Calculated properties

We ran GGA-PBEsol on a (100) slab of Ca₄Sr₈Ba (about 7 Å thick (on the ordered crystal's own axes), with Li for the outermost Ca) (remark: doubtful) and found that its electronic DOS in a window of about ±0.2 eV centered on the Fermi energy is 1.090 states/eV per atom.